DFT results

Compound  Symmetry  System  Theory  Remark  Result
InGaPAs  P3m1  -2.4% biaxial strain in the (0001) plane, other dimensions held  GFN1-xTB (tight binding)  -  energy difference ΔE with respect to the unstrained lattice 13.65 meV atom⁻¹; average in-plane stress (σxx + σyy)/2 (tensile > 0) -3.941 GPa
hexagonal-diamond Ge  P63/mmc, no. 194  +1.2% [11-20]/[0001] shear strain  PBE  -  energy difference ΔE with respect to the unstrained lattice 0.385 meV atom⁻¹; σ_shear 0.422 GPa
orthorhombic ordered Ga0.5Al0.5P  Pmn21, no. 31  biaxially strained by -3% in the (001) plane  PBE  -  energy difference ΔE with respect to the unstrained lattice 16.48 meV atom⁻¹; average in-plane stress (σxx + σyy)/2 (tensile > 0) -4.265 GPa
Sn5Ge7  C2  +1.5% biaxial strain in the (010) plane  PBEsol  -  energy difference ΔE with respect to the unstrained lattice 2.297 meV atom⁻¹; average in-plane stress (σxx + σyy)/2 (tensile > 0) 1.116 GPa
orthorhombic ordered K0.5Rb0.5AuO2  Amm2, no. 38  (001) in-plane biaxial strain of -3%, no out-of-plane cell relaxation  PBE+D3  doubtful: it relaxed to a cell whose proportions differ from the given one's by over 8%  energy difference ΔE with respect to the unstrained lattice 13.89 meV atom⁻¹; average in-plane stress (σxx + σyy)/2 (tensile > 0) -3.932 GPa
HfZrS4  P2/m  +1% biaxial strain in the (100) plane  SevenNet-0+D3(BJ) (machine-learned potential)  -  energy difference ΔE with respect to the unstrained lattice 2.094 meV atom⁻¹; average in-plane stress (σxx + σyy)/2 (tensile > 0) 1.539 GPa
tetragonal FeCo2Ni  P4/mmm, no. 123  biaxially strained by +1% in the (100) plane  EAM (force field)  -  energy difference ΔE with respect to the unstrained lattice 0.646 meV atom⁻¹; average in-plane stress (σxx + σyy)/2 (tensile > 0) 0.951 GPa
orthorhombic In2Te3  Imm2, no. 44  +1% uniaxial deformation along [001]  PBE+D3(BJ)  -  energy difference ΔE with respect to the unstrained lattice 0.256 meV atom⁻¹; uniaxial tensile stress (negative in compression) 0.232 GPa
monoclinic PtCuAl2  P21, no. 4  +3.6% [100]/[010] shear strain  SevenNet-0 (machine-learned potential)  -  energy difference ΔE with respect to the unstrained lattice 1.709 meV atom⁻¹; σ_shear 1.028 GPa
zinc-blende AlAs  -  biaxially strained by -2% in the (001) plane  PBE  -  energy difference ΔE with respect to the unstrained lattice 6.612 meV atom⁻¹; average in-plane stress (σxx + σyy)/2 (tensile > 0) -2.274 GPa
1T-HfS2  -  biaxially strained by -2.4% in the (0001) plane  LDA  -  energy difference ΔE with respect to the unstrained lattice 14.46 meV atom⁻¹; average in-plane stress (σxx + σyy)/2 (tensile > 0) -4.696 GPa
orthorhombic Nb3CrN4  Imm2, no. 44  biaxially strained by -0.5% in the (010) plane  RPBE  doubtful: it includes the strain energy of another functional's geometry  energy difference ΔE with respect to the unstrained lattice 7.844 meV atom⁻¹
orthorhombic Ba3Ti2O7  Fmm2, no. 42  biaxially strained by -1% in the (001) plane  PBEsol  -  energy difference ΔE with respect to the unstrained lattice 2.805 meV atom⁻¹; average in-plane stress (σxx + σyy)/2 (tensile > 0) -2.970 GPa
monoclinic ordered W0.25Mo0.75S2  Cm, no. 8  +0.5% uniaxial deformation along [001]  PBE+D3(BJ)  -  energy difference ΔE with respect to the unstrained lattice 0.294 meV atom⁻¹; uniaxial tensile stress (negative in compression) 1.086 GPa
orthorhombic GeSi2O6  C222, no. 21  (001) in-plane biaxial strain of +2.25%, no out-of-plane cell relaxation  PBE+D3(BJ)  -  energy difference ΔE with respect to the unstrained lattice 9.837 meV atom⁻¹; average in-plane stress (σxx + σyy)/2 (tensile > 0) 4.623 GPa
wurtzite BP  P63mc, no. 186  -1.5% uniaxial deformation along [11-20]  GFN1-xTB (tight binding)  -  energy difference ΔE with respect to the unstrained lattice 2.962 meV atom⁻¹; uniaxial tensile stress (negative in compression) -5.333 GPa